Crystal & Symmetry & Case & Method & Result \\
\hline
tetragonal HfIr₆InB & #123 & - & DFT (r2SCAN) & formation energy from the elements -0.55 eV/atom \\
BaPbLa2Ga2O8 & P21 & - & hybrid DFT (HSE06) & calculated min. direct gap 5.03 eV; calculated band gap with SOC 4.66 eV \\
rhombohedral InSiTe₃ & #148 & - & HSE06+D3 & magnetic moment per atom 0.00 μ_B/atom \\
tetragonal IrPtSi & #129 & - & DFT (r2SCAN) & atomic volume 15.0 Å³/atom \\
orthorhombic indium(II) sulfide & #58 & - & a thermal average over PBEsol's bands (fitted to HSE06's) & hole conductivity effective mass (HSE06 bands) 0.592 m₀ \\
CuHg2GaTe4 & I-42m & (001) surface & r2SCAN+rVV10 & E_vac − E_VBM 4.86 eV \\
cubic barium aluminum tantalate & #225 & temperature: 300 & Boltzmann equation in r2SCAN & average κL at 300 K (BTE, r2SCAN) 8.77 W/m·K; r2SCAN phonon thermal conductivity κph in the direction of poorest heat conduction at 300 K 8.80 W/m·K; κph anisotropy ratio (max/min, 300 K, r2SCAN-BTE) 1.00; r2SCAN Boltzmann-equation mean phonon linewidth relative to frequency at 300 K 1.76 %; coherence fraction κC/(κP + κC) at 300 K from r2SCAN BTE calculations 4.24 % \\
Ag2ZnSiTe4 & I-4 & temperature: 300 & Boltzmann equation in PET-OMat, on a structure that the potential relaxed and DFT didn't & Tr(κL)/3 at 300 K (BTE, ML interatomic potential) 1.03 W/m·K; κph at 300 K along the most thermally conductive direction, from the BTE using a machine learning potential (MLP) 1.04 W/m·K; phonon thermal conductivity κph in the direction where it is lowest, from the Boltzmann equation with an ML potential at 300 K 1.03 W/m·K; max-to-min anisotropy ratio of the phonon thermal conductivity at 300 K from BTE calculations with a machine-learned force field 1.01; κL,avg (300 K, isotopically pure, BTE, MLIP) 1.05 W/m·K; average phonon broadening relative to mode frequency at 300 K from the BTE with a machine-learning force field 4.68 % \\
monoclinic ordered CuSiAs₁.₅P₀.₅ & #5 & - & DFT (r2SCAN) & bulk modulus 85 GPa \\
Mg2PdAgGeSb & Pmm2 & - & r2SCAN+rVV10 & minimum plasma frequency over polarization directions 4.96 eV; ratio of the second-largest to the largest principal plasma energy 0.97; solar absorptance of a flat surface 38 %; light transmittance τv of a layer of thickness 10 nm under daylight illumination 76 %; quasi-static Q_LSPR (−ε1/ε2) at 633 nm 1.25; reflectivity at 633 nm 59 % \\
monoclinic Si₃O₆I & #12 & - & DFT (r2SCAN) & crystal density 2.59 g/cc; energy relative to competing phases 29 meV/atom; cohesive energy of the solid 5.92 eV/atom \\
Na2FeRhO4 & P2/m & gap: HSE06, wavelength: 193, thickness: 500 & r2SCAN+U with independent particles and HSE06's gap, at long wavelengths & independent-particle refractive index in the long-wavelength limit 2.18; independent-particle birefringence Δn in the long-wavelength limit 0.294 \\
tetragonal Sr₄Ge₃O₁₀ & #139 & temperature: 300 & DFT (r2SCAN) & largest principal value of the r2SCAN BTE lattice thermal conductivity tensor at 300 K 8.40 W/m·K; isotopically pure average lattice thermal conductivity at 300 K (r2SCAN, BTE) 7.20 W/m·K; relative weight of four-phonon processes in the scattering of heat-conducting phonons at 300 K (r2SCAN Boltzmann transport) 7.0 %; phonon mean free path at which the normalized cumulative κL reaches 0.5 (BTE with r2SCAN, T = 300 K) 23.8 nm; a-axis lattice thermal conductivity at 300 K (r2SCAN, phonon BTE) 8.40 W/m·K; r2SCAN lattice thermal conductivity κL in the b direction at 300 K from the phonon Boltzmann equation 8.40 W/m·K \\
trigonal Au₇InGa₃Rh₃O₁₄ & #147 & - & DFT (r2SCAN) & magnetic moment per atom 0.00 μ_B/atom \\
monoclinic CsTlZnSiTe₄ & #15 & - & hybrid DFT (HSE06) & calculated energy band gap 1.97 eV \\
cubic Li₈Ag₄BiSb₃ & #215 & - & Meep, on r2SCAN with the gap of HSE06 & wire-grid polarisation extinction ratio for 365 nm light 55.8 dB; transmission of the wire grid at 365 nm 56 % \\